Calculated properties

formula	symmetry	case	functional	remark	result
AlSbSiO6	P42nm	(201)-oriented surface	r2SCAN	may be polar	surface energy 1.5 J/m2
RbBiF4	R-3m	-	r2SCAN+U	-	shear modulus μ 22 GPa; Young modulus 58 GPa
ZnCo2F6	P42/mnm	(101)-oriented surface	r2SCAN	-	surface energy 0.8 J/m2
Be4ZrN4	C2/c	-	r2SCAN	-	bulk modulus 199 GPa
K2Sc4S5	P-3m1	(0001) surface	r2SCAN+rVV10	-	WF 3.1 eV
Zr3NS4	R-3m	-	r2SCAN	-	shear modulus μ 26 GPa; Young modulus 64 GPa
PbGd15O24	P1	-	HSE06	-	calculated band gap including spin-orbit coupling 2.18 eV
Zn2GaSbN4	Pc	-	DD-r2SCANH with spin-orbit coupling	-	minimum direct energy gap less the fundamental gap with the dielectric-dependent hybrid DD-r²SCANH 0.00 eV